Calculated properties

GGA-PBEsol run on Sn3PbSe2S2 (space group P4/mmm) (remark: doubtful: the cell and its end members may not have kept one structure) finished: mixing energy relative to Sn3PbSe4 and Sn3PbS4 in the Pm-3m structure = 17.11 meV/atom
PET-OMat-S (machine-learned potential) run on Sn3PbSe3S (space group P4/mmm, no. 123) (remark: doubtful: the cell and its end members may not have kept one structure) finished: mixing energy relative to Sn3PbSe4 and Sn3PbS4 in the Pm-3m structure = 8.896 meV/atom